Calculated properties

| Crystal | Case | Functional | PKA displacement magnitude Δr(t = 312.52 fs) [angstrom] | PKA displacement magnitude Δr(t = 469.54 fs) [angstrom] | PKA displacement magnitude Δr(t = 702.04 fs) [angstrom] | PKA displacement magnitude Δr(t = 1054.53 fs) [angstrom] |
|---|---|---|---|---|---|---|
| hafnium(IV) oxide | oxygen recoil atom, monoclinic P2_1/c baddeleyite structure with a < b < c and β = 99°, CN = 4 (Hf), 192-atom cell, 0 K, knock-on about 3° from the direction straight away from one bonded neighbour, 43° off aiming at a bonded neighbour, 129° to [001], line of flight 0.9 Å from the O atom 3.7 Å in front, one MD trajectory after a 35.7 eV recoil | r2SCAN molecular dynamics | 4.95 | 4.46 | 4.52 | 4.51 |